DFT results

wurtzite InN, indium vacancies, defect charge of -3
functional: r²SCAN
remark: a lower structure may have been missed; this charge state may not be the stable one
d(vac–N) for the 3 N atoms closest to the vacancy: 2.30 Å
vacancy–N distance (4th nearest N atom): 2.91 Å